First-principles data

cubic TiN (Fm-3m, #225), open step along [11-2] on the Ti-terminated (111) surface, no reconstruction, monolayer-high by LDA on rescaled PBEsol geometries (remark: the same calculation in r2SCAN+rVV10 missed its lab check; the unreconstructed terrace may be unstable against steps) => formation energy per unit step length extrapolated to the non-interacting step limit from terrace widths between 4.5 and 13.4 Å -200.9 meV/Å